formula & symmetry & system & functional & remark & result \\
\hline
wurtzite GaAs & P63mc & (10-10) surface, 10.4 Å film & DFT-PBEsol & - & nearest-neighbor distance averaged over all atoms 2.432 Å; separation of the film's two opposite outermost atomic planes 8.645 Å; shortest interatomic distance d$_{min}$ 2.377 Å \\
Ba$_2$HfZrO$_6$ & No. 123 & F$_\text{O}$ (next to 1 Hf and 1 Zr), 16.7% F doping & RPBE & doubtful: the moment doesn't fit the electron count, so bands are partly filled on this k-mesh & theoretical max. energy gap near E$_F$ 3.352 eV; theoretical electronic gap between occupied and empty levels 0.000 eV \\
Sr$_4$Sn$_2$BiSbP$_4$ & No. 42 & Ca$_\text{Sr}$ (next to 5 P and 1 Sn), substitution level 1/8 & DFT-PBE & - & electronic density of states near the Fermi level (within about 0.4 eV) 0.305 states/eV per atom \\
(0001) rh-In$_2$O$_3$ surface & - & t$_{film}$ = 9.8 Å & optB88-vdW & doubtful: it includes the strain energy of another functional's geometry & surface energy γ 1.33 J/m² \\
(0001) Pr$_2$O$_3$ surface & No. 164 & t$_{film}$ = 5.9 Å & DFT-PBEsol & doubtful & surface energy γ 0.92 J/m² \\
(110) Ba$_3$ZnP$_2$S surface & No. 123 & t$_{film}$ = 16.5 Å & DFT-PBEsol & - & E$_{vac}$ − E$_{VBM}$ 2.82 eV \\
(11-20) Pb$_5$S$_3$Te$_2$ surface & No. 166 & t$_{film}$ = 8.6 Å & DFT (LDA) & doubtful: it includes the strain energy of another functional's geometry & surface energy γ 0.49 J/m² \\
WMoTe$_4$ & No. 164 & vanadium on the Mo site, substitution level 1/6 & rev-vdW-DF2 & doubtful: the moment doesn't fit the electron count, so bands are partly filled on this k-mesh & net μ$_{spin}$ per cell 0.577 Bohr magnetons; highest spin magnetic moment among all atomic sites 0.270 Bohr magnetons \\